Calculated properties

formula & space group & functional & result \\
\hline
BaMnCr2O8 & #164 & r2SCAN+U & compression modulus 62 GPa \\
HfNb2As & Cmcm & DFT-r2SCAN & Hf 5d orbital occupancy per atom 3.0; occupied Hf 5d band center relative to the Fermi level -1.90 eV; Nb 4d orbital occupancy per atom 4.3; occupied Nb 4d band center relative to the Fermi level -2.03 eV; As 4s orbital occupancy per atom 1.4; occupied As 4s band center relative to the Fermi level -12.39 eV \\
La2Sc2Sn2O & I4/mmm & DFT-r2SCAN & ρλ along the worst axis 68.8 ×10⁻¹⁶ Ω m²; transport spin polarisation 56 % \\
Y2Ni2Ag3 & Cmmm & DFT-r2SCAN & formation enthalpy -0.3 eV per atom \\
LaNiIrGe2 & I-4m2 & DFT-r2SCAN & average QTAIM charge of La 1.55 e; average QTAIM charge of Ni -0.08 e; average QTAIM charge of Ir -1.07 e; average QTAIM charge of Ge -0.20 e \\
NbMn2Ga5 & #139 & DFT-r2SCAN & ε1 at 633 nm 4.3; optical dielectric constant (imaginary part, 633 nm) 26 \\
Zr5GaSb3 & #193 & DFT-r2SCAN & Sb quadrupolar coupling magnitude 83.5 MHz; position of the highest-frequency peak in the antimony NQR spectrum 22.9 MHz \\
SrMgAu2Sn & #119 & DFT-r2SCAN & Mg quadrupolar coupling magnitude 2.10 MHz; position of the highest-frequency peak in the magnesium NQR spectrum 0.629 MHz \\
CrB-type YCo & #63 & DFT-r2SCAN & average volume of yttrium atoms by Bader partitioning 17.6 Å³; average volume of cobalt atoms by Bader partitioning 24.2 Å³ \\
hexagonal holmium hydroxide & - & DFT-r2SCAN & ab-plane effective electron mass 0.61 m₀; electron effective mass along [001] 0.55 m₀ \\
CsKIn2Cl4 & P2/m & r2SCAN+rVV10 & valence-band separation Ev1 − Ev2 0.78 eV \\
BiSiF7 & #4 & r2SCAN shifted to the HSE06 gap & refractive index at 589 nm for light polarized along b 1.56; real part of the refractive index at 589 nm with the electric field 35° off the a axis 1.56; RI at 589 nm (45° from the c axis) 1.58 \\